Simulation summary

With HSE06 (partly with r2SCAN force constants) + T-matrix and Boltzmann transport, we obtain for an Ag-on-Al substitution in AlN (aluminium nitride) (q = -2, without phonon-carrier scattering, orientational average) (remark: the same calculation in r2SCAN missed its lab check on dopants that give free carriers; the defect's scattering is probably a little low; from a small supercell, whose images affect the defect strongly) a threshold defect concentration (lowering the lattice thermal conductivity at 300 K by 10%) of 2.5e+18 cm⁻³ and a threshold defect concentration (lowering the lattice thermal conductivity at 300 K by 50%) of 4.5e+19 cm⁻³.